formula	system	theory	remark	IR intensity per cell with the field normal to the surface [km/mol]
(110)-oriented silicon with hydrogen surface termination outside the reaction site	band of the bend of SiH bonded to Ge and two Si (mixed with the bend of SiH bonded to three Si; 3 modes per cell) at the reacting site before the step SiH2Cl2(g) → SiHCl2* + H* (at two bonded surface atoms (bare Ge and bare Ge)), 1.3 nm² cell	rev-vdW-DF2	not checked against measurements	2.6
β-Si3N4(0001) with 6.0 NH2/nm² and 6.0 NH/nm²	band of the Si-N stretch of NH2 bonded to Si (mixed with the motion of the slab's own bonds; 4 modes per cell) at the reacting site before the step N-H* + MoF6 → N-MoF5* + HF, 1.5 nm² cell	rev-vdW-DF2	not checked against measurements	81
α-cristobalite SiO2(101) surface with 4.9 single silanol groups per nm²	band of the Si-C stretch of CH2 bonded to C and Si (mixed with the skeletal bend at Si bonded to C, two Cl and O; symmetric Si-O stretch of O bonded to two Si; one mode per cell) at the reacting site after the step O-H* + Si(nPr)Cl3 → O-Si(nPr)Cl2* + HCl, 1.6 nm² cell	GGA-PBEsol	not checked against measurements; the product may have lower forms	0.4
hydroxylated monoclinic HfO2(-111), with 2.3 terminal OH, 2.3 bridging OH and 2.3 H2O per nm²	band of the O-H stretch of hydrogen-bonded OH bonded to two Hf (3 modes per cell), 1.3 nm² cell	r2SCAN+rVV10	not checked against measurements	43
(2×1)-reconstructed Ge(100) surface with each dimer capped by one OH and one H and all OH on the same side of the row	band of the umbrella of CH3 bonded to N (6 modes per cell) at the reacting site after the step O-H* + Hf(NMe2)4 → O-Hf(NMe2)3* + HNMe2, 1.3 nm² cell	GGA-PBEsol	not checked against measurements; the product may have lower forms	3.3
bare AlN(10-10)	band of the antisymmetric C-H stretch of CH3 bonded to Si (the higher in wavenumber of 2 such; 2 modes per cell) at the reacting site after the step SiMe3(NMe2) → SiMe3* + NMe2*, 0.9 nm² cell	r2SCAN+rVV10	not checked against measurements; the product may have lower forms	0.1